crystal; symmetry; theory; remark; highest zone-center phonon frequency [cm-1]
NaSn3; Pm-3m; MACE-MPA-0 (machine-learned potential); without LO-TO splitting; 151